{"compound": "monoclinic magnesium manganese oxide (Mg3MnO4)", "space_group": "C2/m", "system": "nickel on the manganese site, 1 in 6", "method": "PBE+U", "net spin moment of the cell [μB]": 3, "largest spin moment on one atom [μB]": 4.606}
{"compound": "monoclinic indium gallium aluminum nitride (In2GaAlN4)", "space_group": "Pm", "method": "PBEsol", "highest zone-centre vibration of the computed cell [cm⁻¹]": 681.7, "energy of mixing from Ga3AlN4 and In3AlN4 in the Pm structure [meV/atom]": -1.629}